[PW6B95-D3(BJ)//ωB97X-D3(BJ)] MoOBr₂···Si(O)(NH₂)₃ product complex formed from MoO₂Br₂ and Si(NH₂)₃ in the gas phase, doublet; second reactant: a molecular model of a K centre, which is a threefold Si with an unpaired electron; surface modeled: silicon nitride (remark: not checked against measurements): enthalpy at 298 K relative to the separated reactants = -363.9 kJ/mol